DFT results

Crystal; Space group; Case; Method; DOS within ~0.2 eV of E_F [states/eV per atom]; Spin polarization ratio near the Fermi energy [%]; Largest local magnetic moment (spin contribution) [μ_B]; Total energy per atom referenced to zero strain [meV atom⁻¹]; Stress in shear [GPa]
Mn3Al2Hf; #123; +5.4% shear deformation between [100] and [001]; DFT-r2SCAN; 0.630; -32.68; 3.444; 15.32; 5.865